bare monoclinic ZrO2(-111), reaction Zr(CF3COO)4* + 4 H* (on O) → Zr vacancy holding 4 H + Zr(CF3COO)4(g) at a top Zr atom (originally bonded to 6 O), 1.33 nm² cell by HSE06-D3(BJ)//r2SCAN+rVV10 (remark: not checked against measurements; a state may be metastable) => desorption energy of the etching product 6.68 eV